r2SCAN meta-GGA run on α-GeTe, +0.8% biaxial strain in the (11-20) plane finished: minimum optical phonon frequency ω_min at the Γ point (imaginary modes negative) = 104.3 cm^-1
SevenNet-0 (machine-learned potential) run on 2H-AgCoO2 in P6_3/mmc, +2.25% biaxial strain in the (0001) plane finished: minimum optical phonon frequency ω_min at the Γ point (imaginary modes negative) = 37.41 cm^-1
DFT (PBE) run on antiperovskite Sc3InN in Pm-3m, -4.5% biaxial strain in the (001) plane, other dimensions held finished: minimum optical phonon frequency ω_min at the Γ point (imaginary modes negative) = 166.1 cm^-1
PET-OMat-S+D3(BJ) (machine-learned potential) run on Br6PbSn in R3 finished: minimum optical phonon frequency ω_min at the Γ point (imaginary modes negative) = 30.77 cm^-1
DFT (PBEsol) run on BrCl2Na3 in I4/mmm, +3% biaxial strain in the (110) plane finished: minimum optical phonon frequency ω_min at the Γ point (imaginary modes negative) = 56.15 cm^-1, one-third of the trace of the high-frequency dielectric tensor = 2.644, directionally averaged long-wavelength refractive index = 1.626
PET-MAD-S 1.6 (machine-learned potential) run on CdS2Zn in P4/mmm finished: minimum optical phonon frequency ω_min at the Γ point (imaginary modes negative) = -78.72 cm^-1
SevenNet-0 (machine-learned potential) run on PtSSe, two-dimensional (2D) nanosheet finished: minimum optical phonon frequency ω_min at the Γ point (imaginary modes negative) = 117.2 cm^-1
SevenNet-l3i5+D3(BJ) (machine-learned potential) run on InGaSSe in Pm finished: minimum optical phonon frequency ω_min at the Γ point (imaginary modes negative) = 15.72 cm^-1
DFT (PBE) run on RuSi2 in Fm-3m finished: minimum optical phonon frequency ω_min at the Γ point (imaginary modes negative) = 248.5 cm^-1
GFN1-xTB (tight binding) run on Ge2Si in C2/m, at 2 GPa finished: minimum optical phonon frequency ω_min at the Γ point (imaginary modes negative) = 67.81 cm^-1
DFT (PBE) run on Cu3Ga2AlO6 in C2/m finished: minimum optical phonon frequency ω_min at the Γ point (imaginary modes negative) = 87.18 cm^-1
PET-MAD-S 1.6 (machine-learned potential) run on As2Cd2Sr in P-3m1, +2.4% biaxial strain in the (0001) plane finished: minimum optical phonon frequency ω_min at the Γ point (imaginary modes negative) = 59.94 cm^-1
GFN1-xTB (tight binding) run on AlGa2P3 in Imm2 finished: minimum optical phonon frequency ω_min at the Γ point (imaginary modes negative) = 89.79 cm^-1
PET-OMat-S (machine-learned potential) run on Pb4S2SnTe3 in C2/m finished: minimum optical phonon frequency ω_min at the Γ point (imaginary modes negative) = -65.58 cm^-1
PET-OMAD-S (machine-learned potential) run on As2CaGa2 in R-3m, +1% uniaxial strain along [11-20] finished: minimum optical phonon frequency ω_min at the Γ point (imaginary modes negative) = 72.36 cm^-1
DFT (PBE) run on S5SbTa in I4mm finished: minimum optical phonon frequency ω_min at the Γ point (imaginary modes negative) = 19.77 cm^-1